compound, space group, system, theory, electron affinity χ [eV]
(0 0 1) AgYSe2 surface, "P2_12_12_1, no. 19", 6.8 Å thick layer, EV93, 3.3